| formula | case | method | remark | result |
|---|---|---|---|---|
| amorphous In-Ga-Zn oxide (In:Ga:Zn = 3:1:1) | In atom (neighbours O at 2.09, 2.26, 2.27, 2.29, 2.31 and 2.34 Å; nearest metal Ga at 3.08 Å; 3.84 Å from the defect) at an O vacancy (charge +2; the missing O was bonded to 2 In and 1 Ga; nearest metals Ga at 1.8 Å, In at 2.0 Å, In at 2.5 Å, In at 3.4 Å and Zn at 3.5 Å) | HSE06 ΔSCF on r2SCAN geometries | not checked against measurements; a learned potential made the glass; includes a lasting rearrangement of the glass; without the cell's charged background, about 0.2 eV higher per unit of positive charge | In 3d core-level binding energy shift relative to the In average in the defect-free film 0.91 eV |
| amorphous phase of In-Ga-Zn-O with 1:4:1 cation stoichiometry | In atom (neighbours O at 2.04, 2.15, 2.18 and 2.18 Å; H at 1.80 Å; nearest metal Zn at 2.85 Å; 1.8 Å from the defect) at interstitial H (charge -1; as H on metal; nearest metals In at 1.8 Å, Ga at 2.2 Å, Ga at 2.5 Å, Ga at 2.7 Å and In at 2.8 Å) | LAK ΔSCF on r2SCAN geometries | not checked against measurements; a learned potential made the glass; usually not the lowest form at this charge; includes a lasting rearrangement of the glass; without the cell's charged background, about 0.2 eV higher per unit of positive charge | In 3d core-level binding energy shift relative to the In average in the defect-free film -0.52 eV |
| amorphous Al2O3/amorphous InGaZn4O7 heterostructure | In atom (bonded to 5 O at 2.06 to 2.19 Å; 2.3 Å from the defect's centre; 2.1 Å into the amorphous InGaZn4O7 from the interface) at an O vacancy (charge 0; 1.4 Å into the amorphous InGaZn4O7 from the interface) in a stack | PBEsol ΔSCF on HSE06 geometries | atoms' shifts narrowly missed their lab check; one small model of the interface | E_B − ⟨E_B⟩ for In 3d (average taken inside the amorphous InGaZn4O7 without the defect) -0.13 eV; In 3d core-level shift in the initial-state approximation, relative to the average for atoms inside the amorphous InGaZn4O7 in the absence of the defect -0.09 eV; final-state term in ΔE_B(In 3d), taking the interior mean of the defect-free amorphous InGaZn4O7 as zero -0.04 eV |
| amorphous In-Ga mixed oxide with a molar In-to-Ga ratio of 3:1 | In atom (neighbours O at 2.11, 2.16, 2.16, 2.20, 2.20 and 2.24 Å; nearest metal In at 3.17 Å; 2.71 Å from the defect) at interstitial H (charge +1; as a hydroxyl; nearest metals In at 2.5 Å, In at 2.7 Å, In at 2.9 Å, In at 3.0 Å and In at 3.1 Å) | r2SCAN ΔSCF | not checked against measurements; a learned potential made the glass; without the cell's charged background, about 0.2 eV higher per unit of positive charge | In 3d core-level binding energy shift relative to the In average in the defect-free film 0.34 eV |
| amorphous SiO2/amorphous InGaZnO4 heterostructure | In atom (bonded to 5 O at 1.97 to 2.34 Å; 3.1 Å from the defect's centre; 0.4 Å into the amorphous SiO2 from the interface) at an O vacancy with added H and F (charge +2; 0.3 Å into the amorphous InGaZnO4 from the interface) in a stack | r2SCAN ΔSCF on HSE06 geometries | atoms' shifts narrowly missed their lab check; one small model of the interface; includes a wider rearrangement of the stack; includes this model's interface dipole | E_B − ⟨E_B⟩ for In 3d (average taken inside the amorphous InGaZnO4 without the defect) 0.87 eV |
| amorphous phase of In-Ga-Zn-O with 4:1:1 cation stoichiometry | In atom (with a share of the trapped electrons; neighbours O at 2.11, 2.12, 2.17 and 2.17 Å; nearest metal In at 2.94 Å; 1.87 Å from the defect) at an O vacancy (charge 0; the missing O was bonded to 2 In and 1 Ga; nearest metals In at 1.3 Å, In at 1.9 Å, Ga at 2.6 Å, Zn at 3.1 Å and In at 3.9 Å) | r2SCAN ΔSCF | not checked against measurements; a learned potential made the glass | In 3d core-level binding energy shift relative to the In average in the defect-free film -0.38 eV |